Calculated properties

* monoclinic BaCoSiO<sub>4</sub> [Cc]: PBEsol density 4.67 g/cm^3
* orthorhombic K<sub>2</sub>PtSb<sub>2</sub> [Cmcm]: r2SCAN+rVV10 density 5.39 g/cm^3, signed distance to the hull of all other phases (positive above) 8 meV/atom, crystal binding energy relative to isolated atoms 3.26 eV per atom
* triclinic Cu(NO<sub>3</sub>)<sub>2</sub> [P-1]: PBEsol density 2.66 g/cm^3
* Gd2PdAu [Fm-3m]: PBE density 10.99 g/cm^3, signed distance to the hull of all other phases (positive above) 47 meV/atom, crystal binding energy relative to isolated atoms 4.35 eV per atom, electronic density of states at the Fermi level N(E<sub>F</sub>) 0.91 per eV per atom
* monoclinic GdI<sub>2</sub> [P2/c]: r2SCAN+rVV10 density 6.21 g/cm^3, signed distance to the hull of all other phases (positive above) 96 meV/atom, crystal binding energy relative to isolated atoms 3.84 eV per atom, electronic density of states at the Fermi level N(E<sub>F</sub>) 0.57 per eV per atom
* monoclinic Na<sub>3</sub>Ni<sub>2</sub>O<sub>5</sub> [C2/m]: r2SCAN density 4.41 g/cm^3, signed distance to the hull of all other phases (positive above) 46 meV/atom, crystal binding energy relative to isolated atoms 4.02 eV per atom, electronic density of states at the Fermi level N(E<sub>F</sub>) 0.22 per eV per atom
* rhombohedral Mg<sub>2</sub>H<sub>3</sub>(BH<sub>4</sub>) [R-3m]: r2SCAN density 1.23 g/cm^3, signed distance to the hull of all other phases (positive above) 69 meV/atom, crystal binding energy relative to isolated atoms 2.79 eV per atom
* Mg2CdP2 [P-4m2]: BEEF-vdW density 3.24 g/cm^3
* 2H-MoSe<sub>2</sub>: r2SCAN+D4 density 6.68 g/cm^3, signed distance to the hull of all other phases (positive above) -238 meV/atom; vs experimental value: density 6.9 g/cm³ (2H)
* KV2O4 [Pmmn]: r2SCAN+U density 3.58 g/cm^3, signed distance to the hull of all other phases (positive above) 28 meV/atom
* rhombohedral ThCo<sub>3</sub>Cu<sub>2</sub> [R3m]: r2SCAN density 10.11 g/cm^3, signed distance to the hull of all other phases (positive above) 76 meV/atom, crystal binding energy relative to isolated atoms 4.68 eV per atom, electronic density of states at the Fermi level N(E<sub>F</sub>) 0.60 per eV per atom
* LuCu5S4 [C2/c]: r2SCAN density 6.25 g/cm^3, crystal binding energy relative to isolated atoms 4.28 eV per atom; vs experimental value: LuCu5S4 (hexagonal Cu5RTe4 type): density 5.77 g/cm³ (direct density measurement)
* orthorhombic ZrMn<sub>4</sub>P<sub>2</sub> [Cmmm]: r2SCAN density 6.68 g/cm^3, signed distance to the hull of all other phases (positive above) 150 meV/atom, crystal binding energy relative to isolated atoms 4.20 eV per atom, electronic density of states at the Fermi level N(E<sub>F</sub>) 0.35 per eV per atom
* tetragonal CsTl<sub>2</sub>NbSe<sub>4</sub> [I-42m]: r2SCAN+rVV10 density 5.94 g/cm^3, signed distance to the hull of all other phases (positive above) 12 meV/atom, crystal binding energy relative to isolated atoms 3.79 eV per atom
* tetragonal GeSi<sub>3</sub>O<sub>8</sub> [P-4]: PBE density 2.52 g/cm^3, signed distance to the hull of all other phases (positive above) 11 meV/atom, crystal binding energy relative to isolated atoms 6.01 eV per atom
* orthorhombic AgMgAlF<sub>6</sub> [Pmc2<sub>1</sub>]: r2SCAN density 4.23 g/cm^3, crystal binding energy relative to isolated atoms 4.73 eV per atom
* PbZrF6 [Ama2]: PBE density 3.30 g/cm^3, signed distance to the hull of all other phases (positive above) 31 meV/atom, crystal binding energy relative to isolated atoms 5.24 eV per atom; vs experimental value: PbZrF6 (Cmme): density 5.9 g/cm³
* monoclinic BaMg<sub>5</sub>P<sub>4</sub> [P2<sub>1</sub>/m]: r2SCAN+rVV10 density 2.85 g/cm^3, crystal binding energy relative to isolated atoms 3.46 eV per atom
* tetragonal YPt<sub>2</sub>B [I-42d]: PBE density 11.76 g/cm^3, signed distance to the hull of all other phases (positive above) 333 meV/atom, crystal binding energy relative to isolated atoms 6.06 eV per atom, electronic density of states at the Fermi level N(E<sub>F</sub>) 0.43 per eV per atom
* cubic antiperovskite La<sub>3</sub>AlN: r2SCAN density 5.73 g/cm^3, signed distance to the hull of all other phases (positive above) -65 meV/atom, crystal binding energy relative to isolated atoms 4.92 eV per atom, electronic density of states at the Fermi level N(E<sub>F</sub>) 0.46 per eV per atom
* tetragonal MgAlGe [P4/nmm]: r2SCAN density 3.69 g/cm^3, signed distance to the hull of all other phases (positive above) 139 meV/atom, crystal binding energy relative to isolated atoms 3.11 eV per atom, electronic density of states at the Fermi level N(E<sub>F</sub>) 0.34 per eV per atom
* ScMgTe2 [R3m]: r2SCAN density 5.16 g/cm^3, crystal binding energy relative to isolated atoms 3.66 eV per atom, electronic density of states at the Fermi level N(E<sub>F</sub>) 0.18 per eV per atom
* rhombohedral TlFe(SO<sub>4</sub>)<sub>2</sub> [R-3]: r2SCAN+U density 4.47 g/cm^3
* monoclinic NaCoCrF<sub>6</sub> [Pc]: PBE density 3.56 g/cm^3, crystal binding energy relative to isolated atoms 4.28 eV per atom
* hexagonal ZrNi<sub>3</sub>Be<sub>2</sub> [P-62m]: r2SCAN density 6.77 g/cm^3, signed distance to the hull of all other phases (positive above) 90 meV/atom, crystal binding energy relative to isolated atoms 4.91 eV per atom, electronic density of states at the Fermi level N(E<sub>F</sub>) 0.58 per eV per atom
* hexagonal LaMgNi<sub>8</sub>B<sub>2</sub> [P6/mmm]: r2SCAN density 7.50 g/cm^3, signed distance to the hull of all other phases (positive above) -14 meV/atom, crystal binding energy relative to isolated atoms 4.94 eV per atom, electronic density of states at the Fermi level N(E<sub>F</sub>) 0.27 per eV per atom
* monoclinic Cs<sub>3</sub>Na<sub>2</sub>ZrAs<sub>3</sub> [C2/m]: PBE density 3.98 g/cm^3, crystal binding energy relative to isolated atoms 2.78 eV per atom
* tetragonal CrSnF<sub>6</sub> [I4/mmm]: r2SCAN+U density 3.53 g/cm^3
* rhombohedral Cs<sub>2</sub>NiSnCl<sub>6</sub> [R-3m]: r2SCAN+rVV10 density 3.76 g/cm^3, signed distance to the hull of all other phases (positive above) 39 meV/atom, crystal binding energy relative to isolated atoms 3.45 eV per atom
* rhombohedral Li<sub>5</sub>PSe [R3m]: r2SCAN density 2.22 g/cm^3, signed distance to the hull of all other phases (positive above) 36 meV/atom, crystal binding energy relative to isolated atoms 3.01 eV per atom
* monoclinic KLa<sub>2</sub>NbO<sub>6</sub> [P2<sub>1</sub>/c]: r2SCAN density 5.42 g/cm^3, signed distance to the hull of all other phases (positive above) 83 meV/atom, crystal binding energy relative to isolated atoms 6.43 eV per atom
* SrCa2BiN [Pmma]: r2SCAN density 5.18 g/cm^3, signed distance to the hull of all other phases (positive above) 12 meV/atom, crystal binding energy relative to isolated atoms 3.76 eV per atom